Crystal  Symmetry  Case  lab value  Method  Remark  Result
SnSi2C3  Cmc21  -  -  SevenNet-l3i5 (machine-learned potential)  -  Hill shear modulus 110.2 GPa; modulus of elasticity (Hill average) 273.4 GPa; highest phonon frequency at q = 0 for the cell used in the calculation 756.1 cm^-1; enthalpy of mixing ΔH_mix from the P63mc end members SiC and SnC 73.46 meV atom⁻¹
white tin (Sn)  -  (110) surface, 4.2 Å film  Sn (I41/amd): mean surface energy 0.68 J/m² (at the melting point)  WC  doubtful: it includes the strain energy of another functional's geometry  surface energy per unit area 0.56 J m⁻²